{"formula": "IrPbTe4", "sg": "P2/m", "xc": "LDA", "elastic-constant Debye temperature T_D [K]": 196.6}
{"formula": "ordered Sr₀.₅Ca₀.₅O₂", "sg": "#12", "xc": "r2SCAN", "elastic-constant Debye temperature T_D [K]": 423.1}
{"formula": "SrPtAl₂", "sg": "#11", "case": "same cell size and shape as SrFeAl₂", "xc": "PBEsol", "elastic-constant Debye temperature T_D [K]": 289.2}
{"formula": "Mg2CdSnSe4", "sg": "Pmm2", "xc": "PBEsol", "elastic-constant Debye temperature T_D [K]": 290.3}
{"formula": "La₄CoBi₂", "sg": "#65", "xc": "SevenNet-l3i5 (machine-learned potential)", "remark": "doubtful: it relaxed to a cell whose proportions differ from the given one's by over 8%", "elastic-constant Debye temperature T_D [K]": 139.1}
{"formula": "Zn₆TeS₅", "sg": "#157", "xc": "PBEsol", "elastic-constant Debye temperature T_D [K]": 318.0}
{"formula": "In₆O₃N₂", "sg": "#12", "xc": "PBEsol", "elastic-constant Debye temperature T_D [K]": 238.7}
{"formula": "K₂TeO₄", "sg": "#139", "case": "same cell size and shape as Rb₂TeO₄", "xc": "PBEsol", "elastic-constant Debye temperature T_D [K]": 345.9}